According to SevenNet-0 (machine-learned potential), In$_{2}$VCS (P$\bar{6}$m2, hexagonal) has a volume per atom of 19.0 Å³ per atom.